Computed values

rock-salt BaO
functional: HSE06
calculated width of the largest electronic gap close to EF: 3.314 eV
calculated HOMO-LUMO gap: 3.314 eV
measured: band gap 3.98 eV (NaCl structure, 2 K, direct, at X)

TeO3 [C2/m], sheet, 3 layers
functional: PET-MAD-S 1.6+D3(BJ) (machine-learned potential)
cleavage energy: 0.22 J/m^2